Calculations on the reaction O-Zr(NEtMe)3* + H2 → O-ZrH(NEtMe)2* + HNEtMe (co-reactant's ligand exchange; following O-H* + Zr(NEtMe)4 → O-Zr(NEtMe)3* + HNEtMe; the grafted Zr is bonded to one O and one OH of the surface) on OH-terminated α-cristobalite SiO₂(101) with 4.9 OH nm⁻² as single silanols (1.63 nm² cell) with rev-vdW-DF2//r²SCAN+rVV10 (remark: r2SCAN+rVV10 missed its lab check on barriers; a barrierless path may exist) yield an activation barrier (from the adsorbed state) of 1.04 eV, a transition-state energy (relative to the separated reactants) of 0.93 eV, a reverse barrier (from the adsorbed products) of 0.57 eV and an overall barrier (largest rise from any state to a later one, desorption included) of 1.44 eV.